Calculated properties

Calculations on N_O in a-InGaZnO4 (at an O site originally bonded to In at 2.06 Å, Zn at 2.16 Å, In at 2.21 Å, In at 2.24 Å, Fermi level at the conduction band minimum, against ½N2 and ½O2) with DD-PBE0 (remark: a learned potential made the glass; not checked against measurements, and a related check on crystals missed; one site in one model; includes a lasting rearrangement of the glass) yield an energy of formation for charge state -1 of 3.37 eV.

Calculations on B2 adsorbed on Ru(0001) with r2SCAN+rVV10//rev-vdW-DF2 (remark: the same calculation in rev-vdW-DF2 missed its lab check) yield a formation energy with BH3(g) and H2(g) as reference states of -2.63 eV.